{"formula": "adsorbate-free Ru(0001) surface", "case": "ordered monolayer of the phosphonic acid C6H7O3P (R-PO(OH)2 → RPO3H* + ½ H2, R = phenyl), packing density 4.54 molecules/nm², 2 per supercell", "xc": "optB88-vdW on rev-vdW-DF2 geometries", "remark": "this kind of calculation missed its lab check; such changes were mostly too negative; noisy by about 0.05 eV", "work-function modification Δϕ due to the coating [eV]": -2.74}
{"formula": "TiO2(101) (anatase, clean surface)", "case": "ordered monolayer of the carboxylic acid C3H6O2 (R-COOH → RCOO* + H*, R = ethyl, H* on a surface anion), packing density 2.58 molecules/nm², 1 per supercell", "xc": "optB88-vdW on rev-vdW-DF2 geometries", "remark": "this kind of calculation missed its lab check; such changes were mostly too negative", "surface-dipole contribution to the work function change on coating (vacuum-level step, no band bending) [eV]": -1.55}